Computed values

1. tetragonal TaIrRhIn [I4̄m2, #119], fixed ZrIrRhIn cell: r2SCAN (remark: doubtful) ab-plane unscreened plasma frequency 2.324 eV
2. rhombohedral MgZr₂C [R3̄m, #166]: PBEsol (remark: doubtful) ab-plane unscreened plasma frequency 3.199 eV
3. tetragonal YTiCu₂ [P4/mmm, #123]: PBEsol ab-plane unscreened plasma frequency 4.293 eV, Drude plasma energy ħω_p along the c axis 3.382 eV, product of resistivity and electron mean free path, averaged over directions 10.41 10⁻¹⁶ Ω m², basal-plane resistivity scaling figure of merit (ρ0λ) 9.286 10⁻¹⁶ Ω m², ρ0λ along c 13.74 10⁻¹⁶ Ω m², polycrystalline Poisson's ratio ν (Hill average) 0.344
4. hcp palladium [P6₃/mmc, #194]: optB88-vdW (remark: doubtful) ab-plane unscreened plasma frequency 6.409 eV; vs experiment: Pd (Fm-3m): plasma energy = 5.67 eV (from infrared Drude fit, optical)
5. CaLaIr [P3m1]: PBEsol (remark: doubtful) ab-plane unscreened plasma frequency 1.826 eV, basal-plane resistivity scaling figure of merit (ρ0λ) 54.56 10⁻¹⁶ Ω m²
6. AuSn2Sb [R-3m]: r2SCAN (remark: doubtful) ab-plane unscreened plasma frequency 7.484 eV
7. BaPt [R-3m]: r2SCAN ab-plane unscreened plasma frequency 1.872 eV, product of resistivity and electron mean free path, averaged over directions 38.38 10⁻¹⁶ Ω m², basal-plane resistivity scaling figure of merit (ρ0λ) 36.52 10⁻¹⁶ Ω m², ρ0λ along c 42.74 10⁻¹⁶ Ω m²
8. rhombohedral BaAu [R3̄m, #166], fixed BaIr cell: r2SCAN ab-plane unscreened plasma frequency 1.575 eV, product of resistivity and electron mean free path, averaged over directions 47.69 10⁻¹⁶ Ω m², basal-plane resistivity scaling figure of merit (ρ0λ) 57.42 10⁻¹⁶ Ω m², ρ0λ along c 35.62 10⁻¹⁶ Ω m²